DFT results

[PET-OMat-S (machine-learned potential)] Ga2AlNP2 in Imm2, at 2 GPa: average volume per atom = 16.8 Å³ per atom
[HSE06] ScNbP2 in R3m: average volume per atom = 17.0 Å³ per atom